Crystal & Space group & Case & Method & Electron work function [eV] \\
\hline
NiAgCu$_{2}$ & I-4m2 & (100) facet, 7.4 Å thick layer & r2SCAN & 4.6 \\